DFT-r2SCAN run on KEuCo4P4 (Cmmm, orthorhombic) (remark: the magnetic order is undecided) finished: highest magnetic moment on any atom = 6.81 Bohr magnetons, μ0M = 0.60 T, magnitude of the spin polarisation P at the Fermi energy = 51 %, E(lowest non-FM order) − E(FM) = 0.0 meV per magnetic atom
DFT-r2SCAN run on LiMnScWO6 (R3, rhombohedral) finished: highest magnetic moment on any atom = 4.03 Bohr magnetons, μ0M = 0.00 T, E(lowest non-FM order) − E(FM) = -19 meV per magnetic atom
DFT-r2SCAN run on CoFeV5N7 (P3m1) (remark: the magnetic order is undecided) finished: highest magnetic moment on any atom = 2.71 Bohr magnetons, μ0M = 0.31 T, magnitude of the spin polarisation P at the Fermi energy = 9 %, E(lowest non-FM order) − E(FM) = 0.0 meV per magnetic atom
r²SCAN+U run on CuMg4O5 (C2/m) finished: highest magnetic moment on any atom = 0.66 Bohr magnetons, μ0M = 0.00 T, E(lowest non-FM order) − E(FM) = -51 meV per magnetic atom
r²SCAN+rVV10 run on NpTe3 (P2_1/m, monoclinic) finished: highest magnetic moment on any atom = 3.42 Bohr magnetons, μ0M = 0.00 T, E(lowest non-FM order) − E(FM) = -3 meV per magnetic atom
r²SCAN+rVV10 run on TaSe2 (tantalum diselenide) (P-62c, hexagonal) (remark: the magnetic order is undecided) finished: highest magnetic moment on any atom = 0.38 Bohr magnetons, μ0M = 0.12 T, magnitude of the spin polarisation P at the Fermi energy = 36 %, E(lowest non-FM order) − E(FM) = 1 meV per magnetic atom
DFT-r2SCAN run on KIn3Cr2V2Cl12 (C2, monoclinic) finished: highest magnetic moment on any atom = 3.40 Bohr magnetons, μ0M = 0.00 T, E(lowest non-FM order) − E(FM) = -4 meV per magnetic atom
DFT-r2SCAN run on MgIr2O6 (P4_2/mnm, tetragonal) finished: highest magnetic moment on any atom = 0.38 Bohr magnetons, μ0M = 0.00 T, magnitude of the spin polarisation P at the Fermi energy = 0.00 %, E(lowest non-FM order) − E(FM) = -11 meV per magnetic atom
DFT-r2SCAN run on Cs3Ti5O11 (P2_1/m, monoclinic) (remark: the magnetic order is undecided) finished: highest magnetic moment on any atom = 0.22 Bohr magnetons, μ0M = 0.02 T, magnitude of the spin polarisation P at the Fermi energy = 66 %, E(lowest non-FM order) − E(FM) = -4 meV per magnetic atom
r²SCAN+U run on Ba2NdFeO6 (Fm-3m, cubic) (remark: 4f moments left out) finished: highest magnetic moment on any atom = 2.77 Bohr magnetons, μ0M = 0.00 T, E(lowest non-FM order) − E(FM) = -8 meV per magnetic atom
DFT-r2SCAN run on Co8Au (I4/mmm, tetragonal) finished: highest magnetic moment on any atom = 1.97 Bohr magnetons, μ0M = 1.66 T, magnitude of the spin polarisation P at the Fermi energy = 62 %, E(lowest non-FM order) − E(FM) = 250 meV per magnetic atom
DFT-r2SCAN run on KCr20S32 (Cm, monoclinic) (remark: the magnetic order is undecided) finished: highest magnetic moment on any atom = 2.78 Bohr magnetons, μ0M = 0.48 T, magnitude of the spin polarisation P at the Fermi energy = 100 %, E(lowest non-FM order) − E(FM) = -1 meV per magnetic atom